Computed values

triclinic SrMg2Sn4 (P-1), neutral Sr-site vacancy (V_Sr), supercell size: 28 atoms by HSE → density of electronic states g(E) within roughly 0.4 eV on either side of the Fermi level 0.308 states/eV per atom
L12 Ni3Fe (311), d_slab = 5.3 Å by DFT-LDA → density of electronic states g(E) within roughly 0.2 eV on either side of the Fermi level 1.175 states/eV per atom, spin polarisation in the vicinity of the Fermi level -68.52 %, largest local spin magnetic moment μ_spin 3.104 Bohr magnetons